Simulation summary

Compound	Space group	Functional	Result
Ce₂SiO₄Se	Pbcm	r2SCAN+U	stiffness matrix element C44 51.6 GPa; stiffness matrix element C55 45.0 GPa; stiffness matrix element C66 45.6 GPa
K₃GdB₆H₂₄	P2₁/c	r2SCAN	stiffness matrix element C46 0.4 GPa